InN (space group F-43m) / r2SCAN meta-GGA / Vickers hardness (empirical model): 8.353 GPa / polycrystalline longitudinal sound velocity: 5.590 km/s / aggregate shear-wave velocity V_S: 2.846 km/s / Debye temperature from elastic wave velocities: 379.5 K [experiment: InN (wurtzite, P63mc): Knoop hardness = 1140 kgf/mm², or 11.18 GPa, Debye temperature = 660 K (calorimetric, calorimetry)]
ordered Si0.5Sn0.5 (space group F-43m, No. 216) / MACE-MPA-0 (machine-learned potential) / Vickers hardness (empirical model): 3.950 GPa / polycrystalline longitudinal sound velocity: 4.840 km/s / aggregate shear-wave velocity V_S: 2.420 km/s / Debye temperature from elastic wave velocities: 268.5 K